According to SevenNet-l3i5 (machine-learned potential), Y3TiO6 (P-62m) has an atomic volume of 17 Å^3/atom.

At the GGA-PBEsol level, TiAl2SrO6 (R32) (2.5 GPa) shows an atomic volume of 10 Å^3/atom.

At the GFN1-xTB (tight binding) level, Al5InP6 (Cm) shows an atomic volume of 22 Å^3/atom.

According to GGA-PBEsol, ZnMgSe2 (R3m) has an electron effective mass of 0.13 m_0.

At the rSCAN level, ZnCuO2 (Pmc21) shows a computed band-gap energy of 0.0 eV.

At the GFN1-xTB (tight binding) level, GeSi2N4 (Pm) shows an atomic volume of 12 Å^3/atom.

At the GGA-PBE level, LaB6 (Pm-3m) shows a formation energy per atom of -0.6 eV atom⁻¹. Experiment gives it a formation enthalpy of -400 kJ/mol, or -0.592 eV/atom (cubic hexaboride).

According to GGA-PBEsol, GeSi3O8 (C2) (ε_biax = -1.2% in the (001) plane) has an atomic volume of 14 Å^3/atom.